DFT results

Crystal & Space group & Case & Method & Remark & Result \\
\hline
Tl9ScLa2 & No. 164 & - & DFT (PBEsol) & - & density of states within about 0.4 eV of the Fermi energy 0.522 states/eV per atom \\
NiCoFe2 & No. 123 & - & DFT-LDA & - & density of states within about 0.4 eV of the Fermi energy 1.328 states/eV per atom; spin polarisation near the Fermi level -1.21 %; largest local magnetic moment (spin contribution) 2.483 μB \\
V5Ta2TiC4 & No. 156 & under biaxial strain of -3% in the (0001) plane & DFT (PBEsol) & - & density of states within about 0.4 eV of the Fermi energy 0.586 states/eV per atom; ΔE vs. the undeformed cell 36.38 meV/atom; mean in-plane stress σ∥ (positive = tensile) -17.61 GPa \\
Hf3WSe2Te6 & No. 156 & - & revPBE & - & density of states within about 0.4 eV of the Fermi energy 0.399 states/eV per atom \\
ZrHf5N6 & No. 10 & +1% [010] uniaxial strain, lateral dimensions fixed & r2SCAN meta-GGA & - & density of states within about 0.4 eV of the Fermi energy 0.295 states/eV per atom; ΔE vs. the undeformed cell 1.590 meV/atom; longitudinal stress in uniaxial tension (+) or compression (−) 4.698 GPa \\
Ti7CN6 & No. 166 & - & DFT (PBE) & - & density of states within about 0.4 eV of the Fermi energy 0.403 states/eV per atom \\
MoWNb2S8 & No. 156 & under biaxial strain of +1% in the (0001) plane & PBE+D3(BJ) & doubtful & density of states within about 0.4 eV of the Fermi energy 0.353 states/eV per atom \\
L12 Pt3Ni & - & under biaxial strain of -3.6% in the (110) plane & PBE+rVV10L & - & density of states within about 0.4 eV of the Fermi energy 1.402 states/eV per atom; largest local magnetic moment (spin contribution) 0.795 μB \\
Au4Ni3 & No. 8 & spin-restricted & DFT (PBEsol) & - & density of states within about 0.4 eV of the Fermi energy 1.352 states/eV per atom; E − E(FM start) 7.90 meV per Ni atom \\
SnCdBa2H8 & No. 99 & -3% biaxial (001) strain at constant perpendicular cell length & PBE+D3(BJ) & - & density of states within about 0.4 eV of the Fermi energy 0.076 states/eV per atom; ΔE vs. the undeformed cell 8.522 meV/atom; mean in-plane stress σ∥ (positive = tensile) -3.095 GPa \\
CoTiSi & No. 62 & +1.5% [010] uniaxial strain & optB88-vdW & - & density of states within about 0.4 eV of the Fermi energy 0.819 states/eV per atom \\
WSnS2Te2 & Imm2 & +0.5% biaxial strain in the (100) plane & DFT (PBEsol) & - & density of states within about 0.4 eV of the Fermi energy 0.450 states/eV per atom; ΔE vs. the undeformed cell 0.116 meV/atom; mean in-plane stress σ∥ (positive = tensile) 0.201 GPa \\
Al3B3N4As2 & No. 156 & at the lattice parameters of Al3B3N4P2 & PBE+D3(BJ) & - & density of states within about 0.4 eV of the Fermi energy 0.124 states/eV per atom \\
yttrium chromate(V) & No. 88 & under biaxial strain of +1% in the (001) plane & PW91 & - & density of states within about 0.4 eV of the Fermi energy 0.354 states/eV per atom; spin polarisation near the Fermi level 94.22 %; largest local magnetic moment (spin contribution) 0.913 μB \\
CuSn5O6 & No. 25 & - & PBE+D3(BJ) & - & density of states within about 0.4 eV of the Fermi energy 0.175 states/eV per atom \\
VTiHfN3 & No. 164 & P-3m1 ordered phase, 0% dissimilar pairs & WC & - & density of states within about 0.4 eV of the Fermi energy 0.505 states/eV per atom \\
NiCo2RuSi8 & No. 10 & under biaxial strain of -1% in the (001) plane & DFT (PBEsol) & - & density of states within about 0.4 eV of the Fermi energy 0.337 states/eV per atom; ΔE vs. the undeformed cell 2.262 meV/atom; mean in-plane stress σ∥ (positive = tensile) -2.799 GPa \\
ZrNb5N6 & R32 & - & SCAN & - & density of states within about 0.4 eV of the Fermi energy 0.272 states/eV per atom \\
Ba3TaTi2O9 & P4/mmm & - & DFT (PBE) & - & density of states within about 0.4 eV of the Fermi energy 0.189 states/eV per atom; largest local magnetic moment (spin contribution) 0.233 μB \\
Cu9TiPt2 & No. 123 & at the lattice parameters of Pt2NiCu9 & DFT-LDA & - & density of states within about 0.4 eV of the Fermi energy 0.601 states/eV per atom \\
Sn2SeTe3 & No. 187 & - & DFT-LDA & - & density of states within about 0.4 eV of the Fermi energy 0.542 states/eV per atom \\
Zr2Si4C5Ge & No. 156 & - & r2SCAN+rVV10 & - & density of states within about 0.4 eV of the Fermi energy 0.111 states/eV per atom \\
AlMo4C3 & No. 194 & -3% [11-20] uniaxial strain & r2SCAN meta-GGA & - & density of states within about 0.4 eV of the Fermi energy 0.638 states/eV per atom; longitudinal stress in uniaxial tension (+) or compression (−) -4.938 GPa \\
Cr3Zr4N7 & No. 12 & -3% [100] uniaxial strain & DFT (PBEsol) & - & density of states within about 0.4 eV of the Fermi energy 0.343 states/eV per atom; spin polarisation near the Fermi level -5.17 %; largest local magnetic moment (spin contribution) 2.467 μB; ΔE vs. the undeformed cell 12.73 meV/atom; longitudinal stress in uniaxial tension (+) or compression (−) -12.92 GPa \\
WNbSi4 & Cmme & - & DFT (PBE) & - & density of states within about 0.4 eV of the Fermi energy 0.258 states/eV per atom \\
MoSeTe & Pm & - & DFT-LDA & - & density of states within about 0.4 eV of the Fermi energy 0.376 states/eV per atom \\
Ni6ZrCaSi4 & No. 191 & - & DFT (PBE) & doubtful & density of states within about 0.4 eV of the Fermi energy 0.759 states/eV per atom \\
GeSi2C2Sn & No. 156 & +1.6% [11-20] uniaxial strain & RPBE & - & density of states within about 0.4 eV of the Fermi energy 0.125 states/eV per atom \\
NbTaN2 & No. 6 & +2% [100] uniaxial strain & r2SCAN meta-GGA & - & density of states within about 0.4 eV of the Fermi energy 0.120 states/eV per atom; ΔE vs. the undeformed cell 6.014 meV/atom; longitudinal stress in uniaxial tension (+) or compression (−) 8.580 GPa \\
MoZrHfN3 & No. 156 & under biaxial strain of -2.4% in the (0001) plane & DFT-LDA & - & density of states within about 0.4 eV of the Fermi energy 0.397 states/eV per atom; ΔE vs. the undeformed cell 23.54 meV/atom; mean in-plane stress σ∥ (positive = tensile) -14.78 GPa \\
rock-salt yttrium antimonide & No. 225 & - & r2SCAN meta-GGA & - & density of states within about 0.4 eV of the Fermi energy 0.114 states/eV per atom \\
Al8Co3Pt5 & No. 47 & - & r2SCAN meta-GGA & - & density of states within about 0.4 eV of the Fermi energy 0.281 states/eV per atom; spin polarisation near the Fermi level 13.63 %; largest local magnetic moment (spin contribution) 1.292 μB \\